Simulation summary

Crystal	Space group	Case	Method	Remark	Result	measured
gaseous Hf(OH)3⁺	-	singlet, cation of: trihydroxohafnium	ωB97X-D3(BJ)	-	Hirshfeld charge on the Hf atom 1.32 e; Hirshfeld charge on each hydroxo ligand -0.11 e	-
rutile-phase TiO<sub>2</sub> containing 2 Al in place of Ti and 1 vacant O site per 16 formula units	-	(101) film strained to lattice-match MoO<sub>2</sub>, minimum-energy configuration among those sampled, P1 space group, ideal rutile coordinate system	PBEsol	not checked against measurements; the rutile cell can't hold a distortion that may lower it; for one orientation of the dopants; undoped rutile TiO2 comes out much too soft; includes local shifts around the defects	mean polar displacement of Ti along a 0.014 Å; mean polar displacement of Ti along b 0.018 Å; mean polar displacement of Ti along c 0.054 Å	-
Si–O bond cleavage by aqueous HF<sub>2</sub>⁻ in the low-k organosilicate cluster model Si(OSiH<sub>3</sub>)<sub>2</sub>(CH<sub>3</sub>)-OSiH<sub>3</sub>	-	microsolvated by 3 extra waters, 1 mol/L etchant, associative route	DLPNO-CCSD(T)/CBS//B3LYP-D4 plus ωB97M-V/SMD solvation	this method missed its lab check; the change with temperature is unreliable	log10 of the Eyring rate per bond in s⁻¹ (80 °C, 1 mol/L of etchant) 0.7	-
ordered Hf<sub>0.5</sub>Zr<sub>0.5</sub>O<sub>2</sub>	Pc	vacancy on the O sublattice, on the O sublattice with 2 Hf and 2 Zr neighbours, average bond length 2.19 Å, total magnetization 1 μB for q = -1 and 0 μB for q = -2	HSE06	-	transition level above valence band (-1/-2) 5.29 eV; transition level below conduction band (-1/-2) 0.33 eV	-
reaction Al(C<sub>2</sub>H<sub>5</sub>)<sub>2</sub>* + NiCl<sub>2</sub>* → Al(C<sub>2</sub>H<sub>5</sub>)<sub>2</sub>Cl* + NiCl* on the Al/Ni-terminated NiAl(110) surface	-	-	rev-vdW-DF2	the saddle is only one stage's, and another may be higher; DFT didn't follow the whole path	Ni-Cl distance in the transition state (breaking bond) 3.89 Å; Al-Cl distance in the transition state (forming bond) 2.35 Å; magnitude of the transition state's imaginary frequency (rigid slab) 20 cm-1; net Bader charge on the adsorbate in the transition state -1.04 e; zero-point correction to the forward barrier -0.01 eV	-
polar orthorhombic (Pca21) ZrO<sub>2</sub> with Ga on 6.25% of the cation sites and compensating vacancies on 1.56% of the O sites	-	film orientation (001), biaxial strain +1%, alloy model: one Zr<sub>30</sub>Ga<sub>2</sub>O<sub>63</sub> SQS, domain state: single, tensor axes: 1 = long axis, 3 = P direction from the fluorite reference	r2SCAN	not checked against measurements	elastic constant C11 257 GPa; elastic constant C22 361 GPa; elastic constant C33 371 GPa; elastic constant C23 122 GPa; elastic constant C13 82 GPa; elastic constant C12 89 GPa	-
gaseous Si2H5Cl⁺	-	doublet, cation of: chlorodisilane	ωB97X-D3(BJ)	-	zero-point energy 1.141 eV; lowest harmonic wavenumber 81 cm-1; highest harmonic wavenumber 2334 cm-1	-
subsurface interstitial O under the Si-terminated tetragonal MoSi2(112) surface	-	1.2 O atoms/nm², most stable site up to 2.15 Å deep	rev-vdW-DF2	-	height of O above the clean surface's top atoms -0.79 Å; distance from O to the nearest Si 1.77 Å; Bader charge of O -1.40 e	-
SiO<sub>2</sub>-covered 4H-SiC(11-20)	-	added C atom (bonded to 1 C at 1.26 Å and 2 Si at 1.89 Å; 7.3 Å into the 4H-SiC from the interface) at interstitial C (charge +2; 7.3 Å into the 4H-SiC from the interface) in a stack	HSE06	one small model of the interface	intrinsic-atomic-orbital (IAO) charge of C (ground state) -0.30 e	-
gaseous SeMe(CF3)	-	name: methyl(trifluoromethyl)selenium	CCSD(T)//ωB97X-D3(BJ)	not checked against measurements	adiabatic ionization energy 9.30 eV; adiabatic electron affinity (the anion is in loosely held pieces) 0.25 eV; anion vertical detachment energy (the anion is in loosely held pieces) 3.23 eV	-
Cu	-	-	r2SCAN	-	lattice constant a 3.5757 Å	a = 3.6 Å
reaction of [FeCl<sub>2</sub>(H<sub>2</sub>O)<sub>4</sub>]⁺ with Cl⁻ in water to give dissolved [FeCl<sub>3</sub>(H<sub>2</sub>O)<sub>3</sub>] and H<sub>2</sub>O	-	-	PBE0-D3(BJ)/SMD//B3LYP-D4 with no outer waters	the same calculation in ωB97M-V/SMD missed its lab check; the method's mean absolute error on like measurements is 8.8 log units	log10 of the binding constant at 25 °C 10.7	-